DFT results

Crystal, Case, Theory, Remark, Thermochemical threshold E_th(0 K) [eV]
gas-phase EI fragmentation SiOF + e⁻ → [SiF]⁺ + O + 2e⁻, -, ωB97M-V//ωB97X-D3(BJ), not checked against measurements, 12.76
F⁺ fragment ion production via e⁻ + TeOF₃ → TeOF₂ + F⁺ + 2e⁻ in the gas phase, -, PBE0-D3(BJ)//ωB97X-D3(BJ), not checked against measurements, 19.34
Fe(NO)(g) + e⁻ → Fe(g) + NO⁻(g), -, CCSD(T)//ωB97X-D3(BJ), not checked against measurements; a ground state's spin is unsure, 0.83
gas-phase EI fragmentation CF₃CH₂CHF₂ + e⁻ → [CF₃CH₂CHF]⁺ + F + 2e⁻, "parent molecule: 1,1,1,3,3-pentafluoropropane", CCSD(T)//ωB97X-D3(BJ), -, 13.61
gas-phase dissociative ionization e⁻ + GaF3(SMe2) → GaF2(SMe2) + F⁺ + 2 e⁻, -, PBE0-D3(BJ)//ωB97X-D3(BJ), not checked against measurements, 22.78
reaction BH₂I(g) + e⁻ → BH₂⁻(g) + I(g), -, CCSD(T)//ωB97X-D3(BJ), not checked against measurements; a ground state's spin is unsure, 3.39
gas-phase ion-pair formation e⁻ + MoMeF4 → MoF4⁻ + CH3⁺ + e⁻, -, ωB97M-V//ωB97X-D3(BJ), not checked against measurements, 9.11
gas-phase dissociative electron attachment e⁻ + TaEtCl → TaEt + Cl⁻, -, CCSD(T)//ωB97X-D3(BJ), not checked against measurements; a ground state's spin is unsure; spin-contaminated, 1.62